formula & symmetry & functional & calculated electronic band gap [eV] \\
\hline
SnGeSi6 & R3m & HSE06 hybrid DFT & 0.76 \\